We ran r2SCAN-D4/SMD//B3LYP-D4 on the OH⁻-induced splitting of the Si–N bond of the water-solvated silicon nitride cluster Si(NH2)2(OH)-NH2 (3 extra explicit H2O, [etchant] = 1 M, associative pathway) (remark: this method missed its lab check) and found that its Gibbs energy of the product complex relative to the separated reactants (25 °C) is -51.1 kJ/mol.